DFT results

* magnesium thorium bromide (MgThBr6) (P-31m, no. 162): SevenNet-l3i5+D3(BJ) (machine-learned potential) C11 15.63 GPa, C12 4.78 GPa, C13 1.42 GPa, C33 57.12 GPa, C44 0.32 GPa, largest normal-mode wavenumber at the simulation cell's Brillouin-zone center 276.4 1/cm
* VNbC (R3m): DFT (PBEsol) (remark: doubtful: the cell is unstable against strain in DFT) C11 344.8 GPa, C12 117.9 GPa, C13 166.8 GPa, C33 301.1 GPa, C44 -50.38 GPa
* calcium platinum gallium germanide (CaPt2GaGe) (I4mm, no. 107): PET-OMat-S (machine-learned potential) C11 116.0 GPa, C12 54.00 GPa, C13 91.41 GPa, C33 152.6 GPa, C44 41.50 GPa
* zirconium iron oxide (ZrFe5O3) (P31m, no. 157): SevenNet-0 (machine-learned potential) C11 106.9 GPa, C12 160.3 GPa, C13 118.3 GPa, C33 291.9 GPa, C44 29.57 GPa
* HfPdAgGa (F-43m): MACE-MPA-0 (machine-learned potential) C11 131.7 GPa, C12 140.0 GPa, C44 45.73 GPa
* yttrium molybdenum germanide (YMoGe) (P4/nmm, no. 129): PET-OMat-S (machine-learned potential) C11 122.7 GPa, C12 137.5 GPa, C13 63.00 GPa, C33 167.7 GPa, C44 59.76 GPa
* NbRuRhGa intermetallic (F-43m, no. 216): PET-OMat-S (machine-learned potential) C11 121.1 GPa, C12 251.4 GPa, C44 73.75 GPa
* manganese palladium copper germanide (MnPdCuGe2) (I-4m2, no. 119): SevenNet-l3i5 (machine-learned potential) C11 64.30 GPa, C12 147.7 GPa, C13 96.32 GPa, C33 176.8 GPa, C44 -65.39 GPa
* LiRb2TeF (P4/mmm, no. 123): SevenNet-l3i5 (machine-learned potential) C11 43.26 GPa, C12 2.71 GPa, C13 18.63 GPa, C33 35.38 GPa, C44 20.40 GPa
* Mg4SnSiO8 (P3m1, no. 156): rigid-ion Morse (force field) C11 107.9 GPa, C12 92.34 GPa, C13 61.81 GPa, C33 263.3 GPa, C44 20.94 GPa
* Ag2In3Al3 intermetallic (R32, no. 155): PET-OMAD-S (machine-learned potential) C11 24.80 GPa, C12 93.38 GPa, C13 56.55 GPa, C33 79.33 GPa, C44 -22.74 GPa
* AgLaZnIn2 intermetallic (I-4m2, no. 119): PET-MAD-S 1.6 (machine-learned potential) C11 94.22 GPa, C12 53.94 GPa, C13 64.84 GPa, C33 102.0 GPa, C44 -11.13 GPa